Relaxed structures from a DFT study of the hcp Ru(0001) / 7 atomic planes of N-terminated rock-salt TaN(111) / hcp Ru(0001) junction

They can include metastable forms and reference structures, such as a clean host or a free molecule. Learned potentials proposed many of the starting structures, and made any amorphous part.

One of the parted halves (N12Ru20Ta9), relaxed in r2SCAN with the first 8 atoms held:
41
Lattice="5.4007 0 0 -2.7003 4.6771 0 0 0 42" pbc="T T F"
Ru -0.09 1.559 5.398
Ru 2.61 1.559 5.398
Ru -1.44 3.898 5.398
Ru 1.26 3.898 5.398
Ru 2.61 0 7.531
Ru 5.311 0 7.531
Ru 1.26 2.339 7.531
Ru 3.961 2.339 7.531
Ru -0.092 1.564 9.674
Ru 2.611 1.562 9.666
Ru -1.436 3.901 9.674
Ru 1.259 3.895 9.675
Ru 2.616 0.004 11.804
Ru 5.309 0.001 11.782
Ru 1.259 2.33 11.804
Ru 3.953 2.343 11.8
Ru -0.078 1.595 13.908
Ru 2.61 1.559 13.879
Ru -1.422 3.87 13.905
Ru 1.228 3.897 13.907
Ta 5.337 0.033 16.275
Ta -0.076 3.157 16.302
N 1.752 0.086 17.027
N 4.4 1.58 17.049
N 1.744 3.125 17.047
Ta 2.652 1.633 18.241
N 3.509 3.114 19.413
N 3.502 0.157 19.527
N 0.951 1.628 19.524
Ta -0.782 1.702 20.57
Ta 1.732 3.363 20.576
Ta -1.039 4.58 20.631
N 2.61 1.553 21.827
N -0.048 0.105 21.885
N -0.027 3.202 21.891
Ta 3.56 0.085 23.099
Ta 0.859 1.65 23.092
N 1.766 0.096 24.199
N -0.943 1.636 24.199
N 1.757 3.199 24.197
Ta -1.837 3.206 24.797

One of the parted halves (N12Ru20Ta9), relaxed in r2SCAN with the first 8 atoms held:
41
Lattice="5.4007 0 0 -2.7003 4.6771 0 0 0 42" pbc="T T F"
Ru -0.09 1.559 5.398
Ru 2.61 1.559 5.398
Ru -1.44 3.898 5.398
Ru 1.26 3.898 5.398
Ru 2.61 0 7.531
Ru 5.311 0 7.531
Ru 1.26 2.339 7.531
Ru 3.961 2.339 7.531
Ru -0.093 1.565 9.675
Ru 2.611 1.564 9.668
Ru -1.436 3.903 9.674
Ru 1.258 3.896 9.675
Ru 2.616 0.005 11.805
Ru 5.309 0.001 11.783
Ru 1.255 2.332 11.804
Ru 3.954 2.346 11.802
Ru -0.08 1.593 13.908
Ru 2.607 1.561 13.88
Ru -1.423 3.874 13.905
Ru 1.225 3.901 13.902
Ta 5.329 0.011 16.29
Ta -0.076 3.13 16.308
N 1.737 0.048 17.047
N 1.748 3.093 17.021
N 4.399 1.569 17.066
Ta 2.658 1.551 18.283
N 3.496 0.089 19.465
N 0.953 1.566 19.535
N 3.438 3.07 19.493
Ta 1.569 3.292 20.518
Ta -0.826 1.649 20.63
Ta -1.023 4.484 20.603
N 5.339 0.007 21.932
N 2.63 1.515 21.944
N 0.13 3.171 21.991
Ta -1.707 3.1 23.064
Ta 1.024 1.575 23.399
Ta 0.973 4.666 23.426
N -0.856 1.573 24.138
N 1.835 0.003 24.185
N 1.866 3.116 24.217

One of the parted halves (Ru20), relaxed in r2SCAN with the first 8 atoms held:
20
Lattice="5.4007 0 0 -2.7003 4.6771 0 0 0 42" pbc="T T F"
Ru 2.24 0.645 33.769
Ru 4.94 0.645 33.769
Ru 0.89 2.983 33.769
Ru 3.59 2.983 33.769
Ru -0.46 2.204 35.901
Ru 2.24 2.204 35.901
Ru -1.811 4.542 35.901
Ru 0.889 4.542 35.901
Ru -0.461 2.205 27.433
Ru 2.239 2.205 27.433
Ru -1.811 4.543 27.433
Ru 0.889 4.543 27.433
Ru 2.24 0.644 29.486
Ru 4.94 0.644 29.486
Ru 0.889 2.983 29.486
Ru 3.59 2.983 29.486
Ru -0.461 2.208 31.636
Ru 2.239 2.208 31.636
Ru -1.811 4.547 31.636
Ru 0.889 4.547 31.636
